First-principles data

compound & space group & method & result \\
\hline
zinc silicon nitride & P3m1 & PBE & theoretical smallest direct gap 0.615 eV \\
BST50 & Amm2 & PBEsol & formation energy -3.25 eV per atom \\